Calculated properties

formula  space group  system  functional  remark  result
one K atom on free-standing pristine hexagonal bilayer SiO2  -  where it lands  r2SCAN+rVV10  -  K Bader charge 0.78 e; m_Hirshfeld(K) 0.18 μ_B; spin moment of the whole cell (N↑ − N↓) 1 μ_B; closest K–O distance 2.92 Å; closest K–Si distance 3.62 Å
GaInO4Zn  P2/m, no. 10  vacancy on the zinc sublattice neighboring hydrogen at an interstitial site, Ga and Zn ordered in rows, charge 0, spin 1/2, about C1 symmetry, nucleus: O with 2 Ga at 1.86 to 2.11 Å and 2 Zn at 2.03 Å, 2.69 Å from the atom with the most spin  HSE06  this charge is never the stable one  p contribution to the site's PAW-sphere spin magnetisation 0.032 electrons